Simulation summary

| Crystal | Symmetry | Theory | Re εr at 633 nm wavelength | Imaginary dielectric function ε2(633 nm) |
|---|---|---|---|---|
| Sc4Ni3Cu2 | #12 | DFT (r2SCAN) | -1.1 | 15 |
| Sc5ZrPd6 | #71 | DFT (r2SCAN) | -5.2 | 6.2 |